With DFT-HSE06, we obtain for an O vacancy holding one H (charge 0; as H on metal; the missing O was bonded to 1 Ga and 2 Zn; nearest metals Ga at 1.8 Å, Zn at 1.9 Å, Zn at 2.1 Å, Zn at 2.8 Å and Zn at 3.8 Å) in InGaZnO4 in a low-density amorphous state at 5.24 g/cm³ (remark: not checked against measurements; a learned potential made the glass; it may ionize in a larger cell) an energy measured from the midpoint of the two neighbouring charge states' energies (never thermodynamically stable if positive) of 0.79 eV.